First-principles data

formula & case & functional & remark & result \\
\hline
5-layer MoSe$_{2}$ stack with AbA CaC AbA BcB CaC stacking & sites lettered from the bottom, anions in capitals & DFT-LDA & not checked against measurements & separation of the closest atomic planes of layers 1 and 2 (numbered bottom to top) 3.042 Å; separation of the closest atomic planes of layers 2 and 3 (numbered bottom to top) 3.049 Å; separation of the closest atomic planes of layers 3 and 4 (numbered bottom to top) 3.047 Å; separation of the closest atomic planes of layers 4 and 5 (numbered bottom to top) 3.039 Å \\
6-layer MoS$_{2}$ stack with AbA CaC AbA BcB CaC AbA stacking & sites lettered from the bottom, anions in capitals & DFT-LDA & not checked against measurements & separation of the closest atomic planes of layers 1 and 2 (numbered bottom to top) 2.892 Å; separation of the closest atomic planes of layers 2 and 3 (numbered bottom to top) 2.896 Å; separation of the closest atomic planes of layers 3 and 4 (numbered bottom to top) 2.895 Å; separation of the closest atomic planes of layers 4 and 5 (numbered bottom to top) 2.894 Å; separation of the closest atomic planes of layers 5 and 6 (numbered bottom to top) 2.890 Å \\